HSE06 on r2SCAN geometries predicts that an O atom (bonded to 1 In, 2 Ga and 1 Zn; to 1 In and 2 Ga without the defect; 3.10 Å from the defect) at an O vacancy holding one H (charge -1; as H on metal; the missing O was bonded to 1 In and 2 Ga; nearest metals Ga at 1.5 Å, Zn at 1.6 Å, Zn at 2.3 Å, Ga at 2.5 Å and Ga at 3.0 Å) in amorphous InGaZnO4 (remark: such values missed their lab check; a learned potential made the glass; metals trap two of the electrons, and in HSE06 such forms are almost never as stable as charge +1) has a quadrupole coupling C_Q of ¹⁷O of 3.47 MHz.